Zr2InGa2 in P4/mbm, neutral Zr vacancy, 30-atom cell, from the pure elements by SevenNet-l3i5 (machine-learned potential) -> E_f 2.0 eV
MgTiCu4In2 in P4/mmm, neutral antisite In on the Cu sublattice, 32-atom cell, from the pure elements by PBEsol -> E_f 1.2 eV
Mg3Ru3Ga2B in P-62m, neutral antisite Mg on the Ru sublattice, 27-atom cell, from the pure elements by r2SCAN -> E_f 0.6 eV
La3FeAl3Si2 in P31m, neutral Al vacancy, 27-atom cell, from the pure elements by r2SCAN (remark: doubtful: the cells may be in different spin or electronic states, so their differences needn't come from the stated change) -> E_f 0.7 eV